First-principles data

an m-HfO$_{2}$ (001) slab in vacuum (P21/c, 6 cation layers) (2×1 lateral cell (53 Å²), no adsorbates, 1 substitutional Mg at Hf sites and 1 V_O, dopants in the subsurface cation layer) was studied in LDA on r2SCAN+rVV10 geometries (remark: the same calculation in r2SCAN+rVV10 missed its lab check), where its segregation energy from the film's middle (negative if favorable) equals -1.080 eV per Mg.